Simulation summary

## MgCd₃Te₄ [P4̄3m]
DFT-r2SCAN results
K0: 40 GPa

## Pr2NiZn [P21/m]
DFT-r2SCAN results
K0: 49 GPa

## La₂ZnSb₄ [P4̄m2]
r2SCAN+rVV10 results
K0: 63 GPa

## WAs₂ [C2/m]
DFT-r2SCAN results
K0: 160 GPa

## Ni₄Au₂Si₇ [C2/m]
r2SCAN+rVV10 results
K0: 172 GPa

## Ti₈C₃N₄ [C2/m]
DFT-r2SCAN results
K0: 256 GPa

## Rb2ZnSnSe4 [I-42m]
DFT-r2SCAN results
K0: 23 GPa

## BaCrF₅ [P2₁2₁2₁]
r2SCAN+U results
K0: 49 GPa